DFT results

PBE0@PBE predicts that a WMgO$_{4}$(110) slab (I4$_{1}$/amd) (film 9.5 angstroms in thickness) has an EA of 2.48 eV.
DFT-LDA predicts that a neutral Nb vacancy (VNb) in WNbSe$_{4}$ (Pmmn) (periodic cell with 24 atoms) has an average DOS within approximately ±0.4 eV of the Fermi level of 0.555 states/eV per atom.
DFT (PBEsol) predicts that TiMo2 (Fmmm) has an a-axis length of 3.118 Å, a b-axis lattice constant of 4.517 Å and a length of lattice vector c of 13.12 Å.
DFT (PBEsol) predicts that Zr substituting for Hf in HfCrFe2 (P4/mmm) (12.5% Zr) has an a-axis length of 2.802 Å, a length of lattice vector c of 6.466 Å, an average nearest-neighbor distance at the 12-coordinate dopant site of 2.784 Å and a volumetric strain based on volume per atom of 0.173 %.
MACE-MPA-0 (machine-learned potential) gives Ge$_{3}$Sn$_{2}$SiN$_{8}$ (Pm) a longitudinal sound velocity v$_{l}$ (polycrystalline) of 6.735 km/s, a polycrystalline shear wave velocity of 3.266 km/s and a Debye temperature Θ$_{D}$ from the average sound velocity of 456.5 K.
DFT (PBE) predicts that ordered Zr$_{0.25}$Ti$_{0.75}$S$_{2}$ (Cmmm) has an atomic volume of 20.7 Å3/atom.
DFT (PBEsol) gives a tetragonal GeS$_{2}$(110) slab (I$\bar{4}$2d) (film 7.9 angstroms in thickness) a surface energy of 0.61 J/m2.
DFT (PBE) gives the (010) surface of WMoSi4 (P21/m) (6.8 Å film) a work function of 4.26 eV.
DFT (PBEsol) predicts that GaNi$_{2}$Mg (Fm$\bar{3}$m) has an average DOS within approximately ±0.2 eV of the Fermi level of 0.593 states/eV per atom and a mean Fermi velocity ⟨v$_{F}$⟩ of 5.452 10⁵ m/s.
DFT-LDA gives Sn3ZnO4 (Pmm2) a reciprocal of the direction-averaged inverse hole effective mass of 0.592 m_e.
DFT (PBE) predicts that a RuNi(11$\bar{2}$0) slab (R$\bar{3}$m) (film 3.9 angstroms in thickness) has an average DOS within approximately ±0.2 eV of the Fermi level of 2.110 states/eV per atom.
r2SCAN meta-GGA gives a nanosheet of ordered MoTe$_{1.25}$Se$_{0.75}$ (remark: doubtful: the cell and its end members may not have kept one structure) a ΔE$_{mix}$ vs. isostructural 2D MoSe$_{2}$ and 2D MoTe$_{2}$ of 10.50 meV/atom.
DFT (PBEsol) predicts that As on the O site (AsO) (site 4 of 4) in Ti$_{2}$SrBaO$_{6}$ (Pm) (1 of 18 replaced) has a ΔE$_{sub}$ of 7.98 eV.
DFT (PBEsol) gives the (100) surface of FeTeSe (Pmn21) (7.4 Å film) (remark: doubtful) an average nearest-neighbor distance ⟨d$_{NN}$⟩ of 2.302 Å, a z$_{max}$ − z$_{min}$ of the slab's atomic positions of 5.786 Å and a shortest interatomic contact of 2.213 Å.
DFT (PBEsol) predicts that a thin film exposing the (11$\bar{2}$0) face of ordered Hg$_{0.5}$Cd$_{0.5}$Se (≈9-Å-thick layer) has an ionization potential of 5.69 eV.
DFT (PBEsol) gives an ordered Na$_{0.75}$Li$_{0.25}$S(11$\bar{2}$0) slab (P$\bar{6}$m2) (film 4.3 angstroms in thickness) an EA of 2.26 eV.